Calculated properties

Pd4Sc5Y [P4/mmm, no. 123]; r2SCAN meta-GGA; mean Bader charge (Y): 0.12 e; mean Bader charge (Sc): 1.35 e; mean Bader charge (Pd): -1.72 e
Cs2KF4 [I4/mmm]; r2SCAN meta-GGA; magnetisation: 0.067 T; spin polarisation at Fermi level: -100 %
ordered Ba0.75Sr0.25S [Cmmm, no. 65]; HSE06 hybrid DFT; calculated band gap: 3.13 eV
AuRhNbTi [P4mm, no. 99]; r2SCAN meta-GGA; width of hyperbolic range: 0.00 eV; mean interband ε2 from 800 to 2500 nm: 48
Au5Ag2Cu2 [C2/m, no. 12]; r2SCAN meta-GGA; mean Bader basin volume (Cu): 11.9 Å³; mean Bader basin volume (Ag): 15.5 Å³; mean Bader basin volume (Au): 18.3 Å³
SnMg7 [I4/mmm, no. 139]; r2SCAN meta-GGA; mean Bader basin volume (Mg): 17.6 Å³; mean Bader basin volume (Sn): 56.8 Å³
La5RhSi2 [Pnma]; r2SCAN meta-GGA; states at the Fermi level: 0.63 per eV per atom
ZnAuCe [Pnma, no. 62]; r2SCAN meta-GGA; calculated band gap: 0.00 eV
Ta2BaO6 [Pmma, no. 51]; r2SCAN shifted to the HSE06 gap; onset of direct absorption at 1 per μm: 4.67 eV; calculated onset above band gap: 0.61 eV; onset of direct absorption at 10 per μm: 4.95 eV; direct absorption at 589 nm: 0.00 per μm; efficiency of an ideal solar cell 0.5 μm thick by direct absorption: 0.0 %
SnAu4Ca3 [R-3m, no. 166]; r2SCAN meta-GGA; electrons per atom (filled shells, Au 5d): 9.8; band centre from the Fermi level (filled shells, Au 5d): -4.61 eV; electrons per atom (filled shells, Sn 5s): 1.8; band centre from the Fermi level (filled shells, Sn 5s): -7.06 eV; electrons per atom (filled shells, Sn 5p): 3.4; band centre from the Fermi level (filled shells, Sn 5p): -2.76 eV
bcc Au; r2SCAN meta-GGA; states at the Fermi level per eV per atom of its element (Au 5d): 0.082
Ca2YW2O12As [I4_1/a, no. 88]; r2SCAN meta-GGA; field gradient Vzz (W): -32.6 ×10²¹ V/m²; field gradient's asymmetry (W): 0.62; field gradient Vzz (As): 2.92 ×10²¹ V/m²; field gradient's asymmetry (As): 0.00; quadrupole coupling size (As): 22.0 MHz; highest NQR line (As): 11.0 MHz